Relaxed structures from a DFT study of atomic H adsorbed on Si-terminated C54-TiSi2(111) precovered with 5.9 I per nm²

They can include metastable forms and reference structures, such as a clean host or a free molecule. Learned potentials proposed many of the starting structures, and made any amorphous part.

A slab (HI8Si48Ti24), relaxed in rev-vdW-DF2 with the first 30 atoms held:
81
Lattice="11.8869 0 0 -3.2621 11.4608 0 0 0 22.5" pbc="T T F"
Si 0.07 2.651 6
Si 6.014 2.651 6
Si 2.945 6.471 6
Si 8.889 6.471 6
Si -0.123 10.292 6
Si 5.82 10.292 6
Si 3.042 1.896 6.934
Si 8.986 1.896 6.934
Si -0.026 5.716 6.934
Si 5.917 5.716 6.934
Si 2.849 9.536 6.934
Si 8.792 9.536 6.934
Ti 5.072 0.384 7.256
Ti 11.016 0.384 7.256
Ti 2.004 4.204 7.256
Ti 7.947 4.204 7.256
Ti -1.065 8.024 7.256
Ti 4.879 8.024 7.256
Ti -0.968 3.448 8.19
Ti 4.975 3.448 8.19
Ti 1.907 7.269 8.19
Ti 7.85 7.269 8.19
Ti -1.162 11.089 8.19
Ti 4.782 11.089 8.19
Si 1.062 1.936 8.512
Si 7.005 1.936 8.512
Si 3.937 5.757 8.512
Si 9.88 5.757 8.512
Si 0.868 9.577 8.512
Si 6.812 9.577 8.512
Si 3.958 1.197 9.42
Si 9.92 1.208 9.431
Si 6.869 5.017 9.439
Si -2.161 8.86 9.438
Si 3.792 8.859 9.445
Si 0.906 5.017 9.466
Si 2.926 3.454 9.738
Si 8.856 3.451 9.732
Si -0.171 7.309 9.673
Si 5.797 7.262 9.721
Si 2.693 11.098 9.735
Si 8.68 11.107 9.743
Si 5.883 2.683 10.512
Si 2.907 6.565 10.513
Si 5.724 10.359 10.516
Si -0.071 2.736 10.591
Si 8.755 6.516 10.556
Si -0.213 10.311 10.708
Ti 2 1.206 11.129
Ti 7.956 1.175 11.121
Ti -1.152 5.019 11.098
Ti 4.883 4.973 11.079
Ti 1.839 8.781 11.138
Ti 7.732 8.788 11.103
Ti -1.182 7.997 11.882
Ti 4.958 0.366 11.997
Ti 10.856 0.388 11.964
Ti 1.939 4.205 11.987
Ti 7.886 4.229 11.982
Si 0.848 6.446 11.987
Ti 4.819 8.005 11.983
Si 3.928 2.72 12.239
Si 9.905 2.737 12.221
Si 6.817 6.507 12.166
Si -2.229 10.292 12.23
Si 3.728 10.308 12.25
Si 3.247 6.197 12.847
Si 0.439 2.244 12.916
Si 6.233 2.441 12.866
Si 6.087 10.018 12.876
Si 9.07 6.466 13.091
H 0.713 10.761 13.243
Si 2.644 0.132 13.346
I 0.59 8.137 14.1
I 3.056 11.256 14.719
I 0.971 3.937 14.788
I 7.177 3.759 14.864
I 4.503 7.293 14.876
I 7.288 11.123 14.903
I 9.006 6.838 15.643
I 2.538 0.423 15.816

A slab (HI8Si48Ti24), relaxed in rev-vdW-DF2 with the first 30 atoms held:
81
Lattice="11.8869 0 0 -3.2621 11.4608 0 0 0 22.5" pbc="T T F"
Si 0.07 2.651 6
Si 6.014 2.651 6
Si 2.945 6.471 6
Si 8.889 6.471 6
Si -0.123 10.292 6
Si 5.82 10.292 6
Si 3.042 1.896 6.934
Si 8.986 1.896 6.934
Si -0.026 5.716 6.934
Si 5.917 5.716 6.934
Si 2.849 9.536 6.934
Si 8.792 9.536 6.934
Ti 5.072 0.384 7.256
Ti 11.016 0.384 7.256
Ti 2.004 4.204 7.256
Ti 7.947 4.204 7.256
Ti -1.065 8.024 7.256
Ti 4.879 8.024 7.256
Ti -0.968 3.448 8.19
Ti 4.975 3.448 8.19
Ti 1.907 7.269 8.19
Ti 7.85 7.269 8.19
Ti -1.162 11.089 8.19
Ti 4.782 11.089 8.19
Si 1.062 1.936 8.512
Si 7.005 1.936 8.512
Si 3.937 5.757 8.512
Si 9.88 5.757 8.512
Si 0.868 9.577 8.512
Si 6.812 9.577 8.512
Si 3.97 1.218 9.431
Si 0.878 5.008 9.419
Si 6.836 5.029 9.434
Si -2.143 8.859 9.432
Si 9.888 1.231 9.45
Si 3.805 8.842 9.466
Si 2.888 3.471 9.732
Si 8.856 3.492 9.718
Si -0.158 7.259 9.715
Si 5.803 7.291 9.738
Si 2.714 11.103 9.698
Si 8.621 11.128 9.729
Si 5.902 2.698 10.487
Si 2.812 6.492 10.516
Si 8.752 6.527 10.499
Si -0.21 10.362 10.486
Si 0.011 2.66 10.655
Si 5.751 10.358 10.663
Ti 2.056 1.149 11.104
Ti -1.092 4.994 11.096
Ti 4.876 4.995 11.142
Ti 1.742 8.76 11.058
Ti 7.782 8.825 11.076
Ti 7.921 1.169 11.211
Ti 4.988 0.4 11.949
Ti 1.861 4.15 12.001
Ti 7.849 4.282 11.976
Ti 4.735 7.998 11.968
Ti -1.105 8.065 11.96
Si 3.675 10.269 12.018
Ti 10.908 0.4 12.058
Si 9.833 2.759 12.068
Si 0.833 6.497 12.187
Si 6.784 6.597 12.203
Si -2.221 10.33 12.181
Si 3.869 2.687 12.298
Si 6.192 2.526 12.833
Si 0.156 10.111 12.826
Si 3.106 6.251 12.883
Si 9.106 6.358 12.859
Si 6.467 9.367 13.234
Si -0.097 3.086 13.284
I 8.837 0.352 14.031
I 0.62 0.094 14.561
H 7.039 9.118 14.606
I 2.996 3.5 14.741
I 7.226 3.798 14.878
I -1.578 7.526 14.872
I 4.063 7.558 14.933
I 1.593 11.141 14.854
I -0.769 3.562 15.714

A slab (HI8Si48Ti24), relaxed in rev-vdW-DF2 with the first 30 atoms held:
81
Lattice="11.8869 0 0 -3.2621 11.4608 0 0 0 22.5" pbc="T T F"
Si 0.07 2.651 6
Si 6.014 2.651 6
Si 2.945 6.471 6
Si 8.889 6.471 6
Si -0.123 10.292 6
Si 5.82 10.292 6
Si 3.042 1.896 6.934
Si 8.986 1.896 6.934
Si -0.026 5.716 6.934
Si 5.917 5.716 6.934
Si 2.849 9.536 6.934
Si 8.792 9.536 6.934
Ti 5.072 0.384 7.256
Ti 11.016 0.384 7.256
Ti 2.004 4.204 7.256
Ti 7.947 4.204 7.256
Ti -1.065 8.024 7.256
Ti 4.879 8.024 7.256
Ti -0.968 3.448 8.19
Ti 4.975 3.448 8.19
Ti 1.907 7.269 8.19
Ti 7.85 7.269 8.19
Ti -1.162 11.089 8.19
Ti 4.782 11.089 8.19
Si 1.062 1.936 8.512
Si 7.005 1.936 8.512
Si 3.937 5.757 8.512
Si 9.88 5.757 8.512
Si 0.868 9.577 8.512
Si 6.812 9.577 8.512
Si 3.95 1.197 9.421
Si 9.914 1.209 9.429
Si 6.87 5.023 9.442
Si 3.804 8.836 9.431
Si -2.159 8.864 9.43
Si 0.925 5.027 9.474
Si 2.933 3.463 9.743
Si 8.859 3.462 9.73
Si -0.179 7.289 9.709
Si 5.798 7.253 9.69
Si 2.685 11.096 9.704
Si 8.665 11.107 9.738
Si -0.048 2.739 10.532
Si 5.879 2.69 10.5
Si 2.86 6.5 10.588
Si 8.79 6.501 10.577
Si 5.743 10.348 10.568
Si -0.199 10.319 10.653
Ti 1.845 8.796 11.025
Ti 1.977 1.161 11.116
Ti 7.933 1.18 11.078
Ti -1.101 4.998 11.117
Ti 4.892 4.974 11.103
Ti 7.755 8.777 11.103
Ti 4.713 7.97 11.857
Ti 4.974 0.326 12.002
Ti 10.858 0.384 11.996
Ti 1.959 4.227 12.003
Ti 7.885 4.261 11.982
Ti -1.119 8.059 11.963
Si -2.281 10.31 12.135
Si 3.925 2.678 12.224
Si 9.875 2.739 12.182
Si 0.883 6.485 12.154
Si 6.757 6.516 12.173
Si 3.761 10.313 12.223
Si 6.237 2.448 12.847
Si 0.317 2.377 12.87
Si 6.109 9.82 12.913
Si 8.944 6.661 13.13
H 3.363 7.587 13.123
Si 3.512 5.983 13.169
Si -0.306 10.787 13.257
I 0.351 7.725 14.464
I 2.832 11.01 14.673
I 7.471 3.555 14.847
I 7.057 11.3 14.826
I 1.187 3.708 14.862
I 4.16 5.964 15.605
I 8.541 7.136 15.627
I -0.912 11.286 15.686

A slab (HI8Si48Ti24), relaxed in rev-vdW-DF2 with the first 30 atoms held:
81
Lattice="11.8869 0 0 -3.2621 11.4608 0 0 0 22.5" pbc="T T F"
Si 0.07 2.651 6
Si 6.014 2.651 6
Si 2.945 6.471 6
Si 8.889 6.471 6
Si -0.123 10.292 6
Si 5.82 10.292 6
Si 3.042 1.896 6.934
Si 8.986 1.896 6.934
Si -0.026 5.716 6.934
Si 5.917 5.716 6.934
Si 2.849 9.536 6.934
Si 8.792 9.536 6.934
Ti 5.072 0.384 7.256
Ti 11.016 0.384 7.256
Ti 2.004 4.204 7.256
Ti 7.947 4.204 7.256
Ti -1.065 8.024 7.256
Ti 4.879 8.024 7.256
Ti -0.968 3.448 8.19
Ti 4.975 3.448 8.19
Ti 1.907 7.269 8.19
Ti 7.85 7.269 8.19
Ti -1.162 11.089 8.19
Ti 4.782 11.089 8.19
Si 1.062 1.936 8.512
Si 7.005 1.936 8.512
Si 3.937 5.757 8.512
Si 9.88 5.757 8.512
Si 0.868 9.577 8.512
Si 6.812 9.577 8.512
Si 9.934 1.215 9.405
Si 0.902 5.022 9.449
Si -2.193 8.838 9.434
Si 3.772 8.866 9.44
Si 4.003 1.204 9.466
Si 6.852 5.034 9.451
Si 2.911 3.446 9.709
Si 8.863 3.463 9.743
Si -0.182 7.277 9.717
Si 5.786 7.287 9.718
Si 8.643 11.091 9.717
Si 2.737 11.135 9.778
Si -0.065 2.711 10.505
Si 2.823 6.547 10.491
Si -0.264 10.323 10.488
Si 5.69 10.294 10.496
Si 8.793 6.483 10.603
Si 5.989 2.712 10.738
Ti 1.945 1.143 11.076
Ti 8.02 1.141 11.102
Ti -1.062 4.976 11.136
Ti 4.818 5.01 11.055
Ti 1.774 8.822 11.109
Ti 7.738 8.785 11.111
Ti 10.96 0.416 11.975
Si 3.889 2.702 12.041
Ti 1.962 4.231 11.967
Ti 7.841 4.272 11.966
Ti -1.186 7.975 11.97
Ti 4.764 8.102 11.958
Ti 4.948 0.432 12.055
Si 6.701 6.533 12.116
Si 9.856 2.753 12.223
Si 3.597 10.349 12.228
Si 0.842 6.516 12.256
Si -2.273 10.3 12.284
Si 3.196 6.285 12.838
Si 0.042 10.078 12.841
Si 0.262 2.546 12.854
Si 5.913 10.326 12.859
Si 8.798 6.725 13.18
Si 7.091 1.481 13.393
H 5.489 1.552 13.445
I 6.818 3.835 14.567
I -0.037 7.346 14.689
I 8.517 11.108 14.725
I 1.596 3.58 14.874
I 4.278 7.494 14.867
I 0.665 11.343 15.005
I 7.875 0.318 15.53
I 8.183 7.12 15.662

A slab (HI8Si48Ti24), relaxed in rev-vdW-DF2 with the first 30 atoms held:
81
Lattice="11.8869 0 0 -3.2621 11.4608 0 0 0 22.5" pbc="T T F"
Si 0.07 2.651 6
Si 6.014 2.651 6
Si 2.945 6.471 6
Si 8.889 6.471 6
Si -0.123 10.292 6
Si 5.82 10.292 6
Si 3.042 1.896 6.934
Si 8.986 1.896 6.934
Si -0.026 5.716 6.934
Si 5.917 5.716 6.934
Si 2.849 9.536 6.934
Si 8.792 9.536 6.934
Ti 5.072 0.384 7.256
Ti 11.016 0.384 7.256
Ti 2.004 4.204 7.256
Ti 7.947 4.204 7.256
Ti -1.065 8.024 7.256
Ti 4.879 8.024 7.256
Ti -0.968 3.448 8.19
Ti 4.975 3.448 8.19
Ti 1.907 7.269 8.19
Ti 7.85 7.269 8.19
Ti -1.162 11.089 8.19
Ti 4.782 11.089 8.19
Si 1.062 1.936 8.512
Si 7.005 1.936 8.512
Si 3.937 5.757 8.512
Si 9.88 5.757 8.512
Si 0.868 9.577 8.512
Si 6.812 9.577 8.512
Si 3.976 1.214 9.443
Si 9.89 1.226 9.433
Si 6.87 5.055 9.425
Si -2.192 8.833 9.44
Si 3.78 8.866 9.448
Si 0.938 5.032 9.463
Si 2.927 3.46 9.733
Si 8.834 3.477 9.735
Si -0.181 7.282 9.712
Si 5.791 7.283 9.745
Si 2.711 11.115 9.716
Si 8.653 11.1 9.731
Si -0.025 2.701 10.485
Si 5.909 2.686 10.501
Si -0.267 10.332 10.48
Si 5.703 10.326 10.498
Si 2.864 6.543 10.618
Si 8.799 6.501 10.631
Ti 1.987 1.148 11.104
Ti 7.938 1.142 11.132
Ti -1.047 4.965 11.106
Ti 4.9 4.989 11.064
Ti 1.762 8.838 11.06
Ti 7.738 8.796 11.146
Ti 4.957 0.443 11.968
Ti 10.933 0.37 11.977
Ti 1.925 4.232 11.979
Ti 7.904 4.294 12.004
Ti -1.149 7.977 11.975
Ti 4.682 8.035 12.014
Si 3.62 10.369 12.114
Si 3.844 2.712 12.18
Si 0.895 6.497 12.206
Si 6.722 6.539 12.2
Si 9.819 2.681 12.268
Si -2.267 10.303 12.302
Si 0.253 2.472 12.83
Si 6.145 2.68 12.848
Si 0.042 10.179 12.834
Si 5.924 10.281 12.887
Si 3.536 5.833 13.174
Si 8.806 6.822 13.238
H 3.33 7.405 13.254
I 0.214 7.448 14.635
I 8.868 3.474 14.692
I 8.571 11.196 14.748
I 4.49 0.007 14.887
I 1.303 3.567 14.885
I 5.03 9.037 14.974
I 4.523 5.33 15.456
I 8.409 7.195 15.731

A slab (I8Si48Ti24), relaxed in rev-vdW-DF2 with the first 30 atoms held:
80
Lattice="11.8869 0 0 -3.2621 11.4608 0 0 0 22.5" pbc="T T F"
Si 0.07 2.651 6
Si 6.014 2.651 6
Si 2.945 6.471 6
Si 8.889 6.471 6
Si -0.123 10.292 6
Si 5.82 10.292 6
Si 3.042 1.896 6.934
Si 8.986 1.896 6.934
Si -0.026 5.716 6.934
Si 5.917 5.716 6.934
Si 2.849 9.536 6.934
Si 8.792 9.536 6.934
Ti 5.072 0.384 7.256
Ti 11.016 0.384 7.256
Ti 2.004 4.204 7.256
Ti 7.947 4.204 7.256
Ti -1.065 8.024 7.256
Ti 4.879 8.024 7.256
Ti -0.968 3.448 8.19
Ti 4.975 3.448 8.19
Ti 1.907 7.269 8.19
Ti 7.85 7.269 8.19
Ti -1.162 11.089 8.19
Ti 4.782 11.089 8.19
Si 1.062 1.936 8.512
Si 7.005 1.936 8.512
Si 3.937 5.757 8.512
Si 9.88 5.757 8.512
Si 0.868 9.577 8.512
Si 6.812 9.577 8.512
Si 3.982 1.214 9.436
Si 9.913 1.23 9.433
Si 0.877 5.017 9.423
Si 6.842 5.031 9.433
Si 3.793 8.848 9.45
Si -2.17 8.849 9.462
Si 2.88 3.463 9.721
Si 8.862 3.471 9.733
Si -0.149 7.272 9.729
Si 5.791 7.286 9.742
Si 2.728 11.091 9.716
Si 8.634 11.12 9.711
Si 5.914 2.717 10.509
Si 2.818 6.51 10.51
Si 8.747 6.538 10.52
Si -0.195 10.354 10.502
Si 5.721 10.328 10.578
Si -0.009 2.668 10.658
Ti 2.049 1.149 11.086
Ti 7.925 1.145 11.111
Ti -1.098 4.98 11.115
Ti 4.872 4.996 11.117
Ti 1.791 8.784 11.089
Ti 7.723 8.815 11.139
Ti 4.996 0.393 11.969
Ti 10.941 0.426 11.971
Ti 1.879 4.15 12.002
Ti 7.829 4.259 11.977
Ti -1.116 8.043 11.981
Ti 4.795 8.077 11.989
Si 9.784 2.675 12.149
Si 3.699 10.328 12.148
Si 0.846 6.504 12.205
Si 6.779 6.578 12.223
Si -2.223 10.329 12.16
Si 3.907 2.685 12.266
Si 0.142 10.08 12.849
Si 6.256 2.421 12.859
Si 3.146 6.259 12.863
Si 9.108 6.304 12.873
Si 5.891 10.431 13.128
Si -0.119 3.135 13.268
I 0.486 0.102 14.501
I 3.01 3.471 14.708
I 7.322 3.639 14.87
I -1.69 7.546 14.887
I 4.193 7.5 14.873
I 1.446 11.106 14.866
I 5.48 10.91 15.638
I -0.723 3.625 15.704
